First-principles data

According to r²SCAN+rVV10, amorphous silicon magnesium boron oxynitride (Mg/(Si+Mg+B) = 0.26, B/(Si+Mg+B) = 0.06, N/(N+O) = 0.45) (remark: a learned potential made the glass) has an ε_∞ of 3.06 and a static dielectric constant of 7.70.
At the r²SCAN+rVV10 level, amorphous hafnium scandium oxynitride (Sc/(Hf+Sc) = 0.31, N/(N+O) = 0.23) (remark: a learned potential made the glass) shows a dens. of 8.14 g/cm³.